| Formula | Symmetry | Theory | Heat of formation [eV per atom] |
|---|---|---|---|
| I5 Mg1 Rb1 Sr1 | #15 | r2SCAN+rVV10 | -1.57 |
| Ag2 Cu1 Np1 O6 | #12 | r2SCAN+U | -1.42 |
| Fr3VCl6·4H2O | Immm | r2SCAN+U | -1.52 |
| S3 Zr2 | #163 | r2SCAN meta-GGA | -1.82 |
| Ca7Au3 | P63mc | r2SCAN meta-GGA | -0.59 |
| Ga2 La3 Ni2 | #57 | r2SCAN meta-GGA | -0.53 |
| Ir3Te2Se6 | R-3 | r2SCAN meta-GGA | -0.30 |
| GaCr3Se6 | P3m1 | r2SCAN meta-GGA | -0.80 |
| As1 In6 O12 | #148 | r2SCAN meta-GGA | -1.64 |
| Cu2 Ge3 Te4 | #12 | r2SCAN+rVV10 | 0.04 |
| RbAgBrF | P-6m2 | r2SCAN+rVV10 | -1.64 |
| Rb2 Se4 Sr1 Th1 | #10 | r2SCAN+rVV10 | -1.97 |
| Ba1 Cr6 S8 | #148 | r2SCAN meta-GGA | -1.15 |
| In2 S4 Yb1 | #66 | r2SCAN meta-GGA | -1.19 |
| NaMg2TcN4 | Pmn21 | r2SCAN meta-GGA | -0.64 |
| C13H14CuN2O6 | #2 | r2SCAN+rVV10 | -0.34 |